Computed values

beta-TeO<sub>2</sub> by r2SCAN+rVV10 → slope of E<sub>g</sub> versus pressure -51.5 meV/GPa, calculated dE_g/d ln V 1.84 eV, calculated rate of change of the minimum vertical gap with the natural logarithm of volume 1.84 eV, bulk modulus B 35.8 GPa; vs experiment: bulk modulus 51.3 GPa (orthorhombic)
Si1 Sr1 (Cmcm, #63) by r2SCAN meta-GGA → density of states at the Fermi level 0.42 per eV per atom